Computed values

Si₃N₄ (amorphous, surface NH₂: 4.3 nm⁻², surface NH: 4.3 nm⁻²), etch step (*N)2SiF2 + HF(g) + HF(g) → (*N)SiF3 + *NH + HF(g) (HF breaking the Si-N back bond, with a second HF as the proton's relay; once the site has reacted with 1 HF), reacting Si: initial d(Si-F) = 1.59, 1.61 Å, d(Si-N) = 1.73, 1.75 Å, 1.73 Å bond broken, 1.16 nm² supercell; RPBE//r2SCAN+rVV10 (remark: r2SCAN+rVV10 missed its lab check on barriers; a higher saddle may lie on the way; its edge-sharing tetrahedra may be unusually reactive; one patch of a glass that a learned potential made; one site of one small amorphous model; the surface is metastable, as it has a lower form); transition-state energy relative to the separated reactants: 0.70 eV; Ea,rev (from adsorbed products): 0.74 eV
the aqueous cleavage of the Si-O bond of SiF3-OSiH3 (a cluster model of SiO2) by acid hydrolysis with H3O⁺, 4 further explicit waters, etchant at 1 mol/L, associative path; PBE0-D3(BJ)/SMD//B3LYP-D4 (remark: this method missed its lab check; probably too high, as the hydronium must stay beside the bond); ΔG of the reactant complex vs. separated reactants (25 °C): 29.2 kJ mol⁻¹; relative Gibbs energy of TS1 (Si-O formation, 25 °C, separated reactants taken as zero): 41.5 kJ mol⁻¹; G_rel of the 1st intermediate (adduct, T = 25 °C, referenced to separated reactants): 35.8 kJ mol⁻¹; ΔG(separated reactants → TS2) at 25 °C with 2 H transfers in TS2: 53.9 kJ mol⁻¹; G(INT2, adduct) − G(separated reactants) at 25 °C: 40.4 kJ mol⁻¹; Gibbs free energy of TS3 (Si-O bond cleavage) relative to the separated reactants at 25 °C: 51.2 kJ mol⁻¹
PtCl₂(CO)₂ adsorbed on Si-terminated PtSi(011) (axes b < a < c) precovered with 5.7 I per nm², simulation cell of 1.58 nm² in the surface plane; rev-vdW-DF2 (remark: the surface itself rearranges; it may split as it lands); d(Pt–C) in the adsorbate: 1.89 Å; d(C–O) in the adsorbate: 1.14 Å; d_max(Pt-Cl) within the adsorbate: 2.31 Å
Hf–O bond cleavage by HCl in the hafnium silicate cluster model Hf(OSiH₃)₂(OH)-OSiH₃ in aqueous solution, 3 extra explicit H2O, [preassociated etchant] = 1 M, via initial coordination of the entering group to the metal; LC-ωPBE-D3(BJ)/SMD//B3LYP-D4 (remark: this method missed its lab check; the change with temperature is unreliable; the metal has fewer neighbors than in many solids, so may react far more easily than its film; the metal may hold too few waters; ωB97M-V's barriers on metals are below measured ones; forms with a further bridge, which can be much lower, were left out); common logarithm of the transition-state theory (TST) rate per bond per second with 1 molar pre-associated etchant at 80 °C: 2.8